Compound	Symmetry	Case	Functional	Remark	Surface energy [J/m^2]
Pd3B2	Pbcn	(001) surface	DFT-r2SCAN	-	1.26
Li2ZnMn3O8	P213	(100) surface, another cut	DFT-r2SCAN	may be polar	1.25
TaW2Mo2 (01-18) surface	R-3m, no. 166	-	DFT-r2SCAN	-	3.45
In14Ge6TeS28 (100) surface	P-1, no. 2	-	DFT-r2SCAN	-	0.26
MnMoN2 (10-10) surface	P63/mmc, no. 194	-	DFT-r2SCAN	-	2.18
ordered Ta0.25Nb0.75N (11-21) surface	P-6, no. 174	-	DFT-r2SCAN	-	2.59
Be4Si3BC3N (10-17) surface	R3m, no. 160	-	DFT-r2SCAN	may be polar	2.46
Sr2BiVO6	Cmc21	(110) surface	DFT-r2SCAN	-	0.68
ThB4O8 (100) surface	C2/c, no. 15	-	DFT-r2SCAN	-	1.09
CsSc2SnTe2 (0001) surface	P-3m1, no. 164	-	DFT-r2SCAN	-	0.37
YCu3S3 (010) surface	Pnma, no. 62	-	DFT-r2SCAN	-	0.55
ThZnSi2 (0001) surface	P-3m1, no. 164	-	DFT-r2SCAN	-	0.68
MgSe2 (010) surface	Pnnm, no. 58	-	DFT-r2SCAN	-	0.44
YFe4P2	P42/mnm	(100) surface	DFT-r2SCAN	-	1.90
Mg15BeSi16As32 (112) surface	P-4, no. 81	-	DFT-r2SCAN	-	0.93
Zr5C4	R-3m	(0001) surface	DFT-r2SCAN	-	1.34
VO(NO3)3	P21/c	(110) surface	r²SCAN+rVV10	-	0.12
PtCu	Fd-3m	(111) surface	DFT-r2SCAN	-	1.60
CaReO4 (130) surface	Cmcm, no. 63	-	DFT-r2SCAN	-	0.93
Nb2Ni5Cu (001) surface	P4/mmm, no. 123	no spin	DFT-r2SCAN	-	2.57
Sr5PtBi3 (0001) surface	P63/mcm, no. 193	-	r²SCAN+rVV10	-	0.68
Lu4Cu3Ag	Im-3m	(110) surface	DFT-r2SCAN	-	1.28
ZrBeSi	P63/mmc	(10-11) surface	DFT-r2SCAN	-	2.34
EuGa14SiAs16 (110) surface	I-42m, no. 121	-	DFT-r2SCAN	-	0.61